DFT results

formula, symmetry, system, theory, remark, result
AgRu7, P4/mmm, on the lattice of AgCu7, r2SCAN, -, lowest optical phonon frequency at Γ (imaginary shown as negative) 105.5 cm⁻¹
LiVO3, Cm, -, r2SCAN, -, lowest optical phonon frequency at Γ (imaginary shown as negative) 38.55 cm⁻¹; ⟨ε_∞⟩ 2.792; static refractive index n(0) averaged over directions 1.671
silver indium selenide, R-3m, (11-20) plane strained biaxially by +1.5%, LDA, -, lowest optical phonon frequency at Γ (imaginary shown as negative) 54.83 cm⁻¹
Ag2TlBSe4, I-4, -, PET-OMAD-S (machine-learned potential), -, lowest optical phonon frequency at Γ (imaginary shown as negative) 29.74 cm⁻¹
Al2PSb, R3m, at 3 GPa, r2SCAN, -, lowest optical phonon frequency at Γ (imaginary shown as negative) 43.31 cm⁻¹; average lattice thermal conductivity at 300 K 25.29 W/(m K); lattice thermal conductivity κ_⊥ (normal to c) at 300 K 30.82 W/(m K); average κ_L at 300 K (isotopically pure) 25.54 W/(m K)
Ba2LuPO6, Fm-3m, -, PET-OMat-S (machine-learned potential), -, lowest optical phonon frequency at Γ (imaginary shown as negative) 134.4 cm⁻¹; average lattice thermal conductivity at 300 K 6.917 W/(m K); average κ_L at 300 K (isotopically pure) 6.936 W/(m K)
RbCl2, I4/mmm, -, r2SCAN+D4, -, lowest optical phonon frequency at Γ (imaginary shown as negative) 26.81 cm⁻¹; ⟨ε_∞⟩ 2.994; static refractive index n(0) averaged over directions 1.730; birefringence n_∥ − n_⊥ relative to the optic axis 0.699
Ti2Al2CN, Imm2, -, MACE-MPA-0 (machine-learned potential), -, lowest optical phonon frequency at Γ (imaginary shown as negative) 152.3 cm⁻¹
Cu5Al3, Cmmm, -, PBEsol, -, lowest optical phonon frequency at Γ (imaginary shown as negative) 106.3 cm⁻¹
ZnInAlS4, I-4, (100) plane strained biaxially by -3%, PBEsol, -, lowest optical phonon frequency at Γ (imaginary shown as negative) 89.46 cm⁻¹; ⟨ε_∞⟩ 5.991; static refractive index n(0) averaged over directions 2.448
TiMoAgAl, Pmmm, -, SevenNet-0 (machine-learned potential), doubtful: it relaxed to a cell whose proportions differ from the given one's by over 8%, lowest optical phonon frequency at Γ (imaginary shown as negative) 65.59 cm⁻¹
NbV2Si6, C222, -, PBEsol, -, lowest optical phonon frequency at Γ (imaginary shown as negative) 150.1 cm⁻¹
TaNi2Ag, P4/mmm, with the lattice vectors of VNi2Ag, r2SCAN, -, lowest optical phonon frequency at Γ (imaginary shown as negative) 110.3 cm⁻¹
Mo4S3SeTe4, P3m1, "+1.6% biaxial strain in the (0001) plane, other dimensions held", r2SCAN+rVV10, -, lowest optical phonon frequency at Γ (imaginary shown as negative) 14.64 cm⁻¹
ordered Ba0.5Sr0.5In, P4/mmm, -, PET-MAD-S 1.6 (machine-learned potential), -, lowest optical phonon frequency at Γ (imaginary shown as negative) 66.39 cm⁻¹
Ga3Al2P4Bi, R3m, -, PBEsol, -, lowest optical phonon frequency at Γ (imaginary shown as negative) 26.24 cm⁻¹